## Na<sub>2</sub>PdO<sub>2</sub> (space group Cmc2<sub>1</sub>)
r2SCAN meta-GGA results
calculated minimum direct band gap: 2.292 eV

## CsRbAu2Cl2F4 (space group Cm)
PET-MAD-S 1.6 (machine-learned potential) results
remark: without LO-TO splitting
highest-frequency Γ mode without LO–TO splitting: 583 1/cm

## HfMgRh4Zn2 (space group P4/mmm, #123)
optB88-vdW results
near-Fermi-level density of states (DOS, window half-width ≈ 0.2 eV): 0.359 states/eV per atom

## LiTiRhPb (space group F-43m)
WC results
electron band mass: 1.01 m0